First-principles data

PBEsol+DMFT run on Cr₂Ba₂OSe₂F₂ (No. 139) (remark: not the ground state) finished: largest lasting moment of a d shell in the paramagnet = 3.873 μB, largest instantaneous moment of a d shell = 3.933 μB
PBEsol+DMFT run on TiSiO₄ (titanium orthosilicate) (No. 88), keeping the ZrSiO₄ lattice finished: largest lasting moment of a d shell in the paramagnet = 0.026 μB, largest instantaneous moment of a d shell = 1.143 μB
PBEsol+DMFT run on Ir₆CoFe₂ (No. 162) finished: largest lasting moment of a d shell in the paramagnet = 1.687 μB, largest instantaneous moment of a d shell = 2.345 μB, mass enhancement of the quasiparticles = 2.289
PBEsol+DMFT run on TiO₃ (No. 63) finished: largest lasting moment of a d shell in the paramagnet = 0.047 μB, largest instantaneous moment of a d shell = 1.161 μB
PBEsol+DMFT run on NiLa₂O₂ (No. 139) finished: largest lasting moment of a d shell in the paramagnet = 0.955 μB, largest instantaneous moment of a d shell = 1.080 μB
PBEsol+DMFT run on Ni4TeS3 (Pm) finished: largest lasting moment of a d shell in the paramagnet = 0.108 μB, largest instantaneous moment of a d shell = 1.087 μB, mass enhancement of the quasiparticles = 1.329
PBEsol+DMFT run on Zn₂W₂NbTa₃ (No. 107) finished: largest lasting moment of a d shell in the paramagnet = 0.000 μB, largest instantaneous moment of a d shell = 1.744 μB, mass enhancement of the quasiparticles = 1.018
PBEsol+DMFT run on SnNi (No. 63) finished: largest lasting moment of a d shell in the paramagnet = 0.044 μB, largest instantaneous moment of a d shell = 0.957 μB, mass enhancement of the quasiparticles = 1.223
PBEsol+DMFT run on In₃CuRh₂ (No. 65) finished: largest lasting moment of a d shell in the paramagnet = 0.068 μB, largest instantaneous moment of a d shell = 1.121 μB, mass enhancement of the quasiparticles = 1.089
PBEsol+DMFT run on Ir₇Fe (No. 225) (remark: not the ground state) finished: largest lasting moment of a d shell in the paramagnet = 1.595 μB, largest instantaneous moment of a d shell = 2.337 μB, mass enhancement of the quasiparticles = 1.558
PBEsol+DMFT run on gamma′-trinickel aluminide (No. 221), +1.6% biaxial strain in (001), no Poisson relaxation finished: largest lasting moment of a d shell in the paramagnet = 0.162 μB, largest instantaneous moment of a d shell = 1.007 μB, mass enhancement of the quasiparticles = 1.711
PBEsol+DMFT run on CoNi5 (P2/m) finished: largest lasting moment of a d shell in the paramagnet = 1.371 μB, largest instantaneous moment of a d shell = 1.781 μB, mass enhancement of the quasiparticles = 2.689
PBEsol+DMFT run on Cu₄NiRh₂ (No. 139) finished: largest lasting moment of a d shell in the paramagnet = 0.563 μB, largest instantaneous moment of a d shell = 1.160 μB, mass enhancement of the quasiparticles = 1.664
PBEsol+DMFT run on MoSSe (P21/m), on the lattice of ZrSSe finished: largest lasting moment of a d shell in the paramagnet = 0.447 μB, largest instantaneous moment of a d shell = 1.827 μB, mass enhancement of the quasiparticles = 1.310
PBEsol+DMFT run on RuLaBa₂O₆ (No. 148), -1.5% (0001) biaxial strain (remark: not the ground state) finished: largest lasting moment of a d shell in the paramagnet = 2.375 μB, largest instantaneous moment of a d shell = 2.690 μB
PBEsol+DMFT run on VSnAsO₆ (No. 149) (remark: not the ground state) finished: largest lasting moment of a d shell in the paramagnet = 1.921 μB, largest instantaneous moment of a d shell = 2.140 μB